Computed values

A Cd_Zn center in Cu3Zn (I4/mmm) (substitution level 1/9) was studied in PBEsol, where its substitution energy equals 0.65 eV. Within HSE06, the Pb2Ti3O8(110) surface (C2/m) (16.0 Å thin film) is found to have a mean distance to the nearest neighbour of 1.947 Å, a distance between the film's outermost nuclei of 14.09 Å and a shortest distance between two atoms of 1.726 Å.